Calculated properties

Task: estimate the PBEsol ΔSCF on r2SCAN+rVV10 geometries result for a C atom (in C9H24N3Zr; bonded to 2 H, N and C; C-N 1.45 Å, C-C 1.53 Å; one of 2 alike) of reacted Zr(NEtMe)4 (split into C9H24N3Zr (on O and Si) and C3H8N (on Si)) on dried a-SiO₂ with strained, exposed Si atoms and 1.4 free OH groups per nm² (θ = 0.69 nm⁻²) (remark: not checked against measurements; one small patch, and a learned potential made the glass; the surface is metastable, as it has a lower form; other products may be lower).
Answer: core-level C 1s binding-energy shift (relative to C bonded to 2 H, N and C in gaseous Zr(NEtMe)4) 0.37 eV

Task: estimate the r2SCAN ΔSCF on r2SCAN+rVV10 geometries result for a C atom (in C6H18HfN3; bonded to 3 H and N; one of 6 alike) of the adsorbed product of the step O-H* + Hf(NMe2)4 → O-Hf(NMe2)3* + HNMe2 on hydroxylated monoclinic HfO₂(001) surface (7.6 bridging OH/nm²) (θ = 0.95 nm⁻²) (remark: not checked against measurements; the product may have lower forms).
Answer: core-level C 1s binding-energy shift (relative to C bonded to 3 H and N in gaseous Hf(NMe2)4) -0.53 eV, initial-state part of the C 1s shift (relative to C bonded to 3 H and N in gaseous Hf(NMe2)4) 0.38 eV and final-state (screening) part of the C 1s shift (relative to C bonded to 3 H and N in gaseous Hf(NMe2)4) -0.91 eV

Task: estimate the r2SCAN ΔSCF on r2SCAN+rVV10 geometries result for a C atom (bonded to 3 H and N; one of 3 alike) of intact adsorbed NMe3 on amorphous Al₂O₃ with a surface OH density of 7.2 nm⁻² (θ = 0.90 nm⁻²) (remark: not checked against measurements; one small patch, and a learned potential made the glass; the surface is metastable, as it has a lower form).
Answer: core-level C 1s binding-energy shift (relative to C bonded to 3 H and N in gaseous NMe3) -0.09 eV, initial-state part of the C 1s shift (relative to C bonded to 3 H and N in gaseous NMe3) 0.91 eV and final-state (screening) part of the C 1s shift (relative to C bonded to 3 H and N in gaseous NMe3) -1.00 eV

Q: What does RPBE ΔSCF on r2SCAN+rVV10 geometries give for a C atom (bonded to 3 H and N; one of 4 alike) of intact adsorbed Hf(NEtMe)4 on clean CoSi₂(111) surface with Si–Co–Si trilayer termination (θ = 0.91 nm⁻²) (remark: not checked against measurements)?
A: The core-level C 1s binding-energy shift (relative to C bonded to 3 H and N in gaseous Hf(NEtMe)4, after adding the adsorbate-free surface's work function) is -0.22 eV.

Task: estimate the PBEsol ΔSCF on r2SCAN+rVV10 geometries result for a C atom (in C3H7Cl2Si; bonded to 3 H and C) of reacted Si(nPr)Cl3 (split into C3H7Cl2Si (on Ru) and Cl (on Ru)) on adsorbate-free Ru (0001) facet (θ = 0.99 nm⁻²) (remark: not checked against measurements; other products may be lower; the hole is probably overscreened in this small cell; a charge-transfer final state, so the main line may lie higher).
Answer: core-level C 1s binding-energy shift (relative to C bonded to 3 H and C in gaseous Si(nPr)Cl3, after adding the adsorbate-free surface's work function) -0.81 eV

Q: What does r2SCAN ΔSCF on r2SCAN+rVV10 geometries give for a C atom (bonded to H, O and 2 C) of intact adsorbed AlMe2(OiPr) on Ir(111)-(2×2)-O (θ = 1/4, fcc sites) (θ = 0.98 nm⁻²) (remark: not checked against measurements; at best metastable, as a reacted form is lower)?
A: The core-level C 1s binding-energy shift (relative to C bonded to H, O and 2 C in gaseous AlMe2(OiPr), after adding the adsorbate-free surface's work function) is -0.99 eV, the initial-state part of the C 1s shift (relative to C bonded to H, O and 2 C in gaseous AlMe2(OiPr), after adding the adsorbate-free surface's work function) is 1.05 eV and the final-state (screening) part of the C 1s shift (relative to C bonded to H, O and 2 C in gaseous AlMe2(OiPr), after adding the adsorbate-free surface's work function) is -2.04 eV.

Q: What does HSE06 ΔSCF on r2SCAN geometries give for C on O's site next to N on O's site in β-Ga2O3 (C2/m) (charge -1, on the O site with 3 Ga at 1.84 to 1.94 Å, atom: C with 1 N at 1.56 Å and 3 Ga at 1.93 to 1.97 Å, part of the defect) (remark: such values missed their lab check)?
A: The core-level C 1s binding-energy shift (relative to interstitial C at charge +4) is -9.94 eV.

Task: estimate the HSE06 ΔSCF on r2SCAN+rVV10 geometries result for a C atom (in C4H10AlO; bonded to 3 H and C; one of 2 alike) of reacted AlMe2(OiPr) (split into C4H10AlFO (with F from the slab, on F) and CH3 (on Si)) on β-Si3N4(0001) with 6.0 F and 6.0 NH per nm² (θ = 0.67 nm⁻²) (remark: not checked against measurements; other products may be lower).
Answer: core-level C 1s binding-energy shift (relative to C bonded to 3 H and C in gaseous AlMe2(OiPr)) -0.82 eV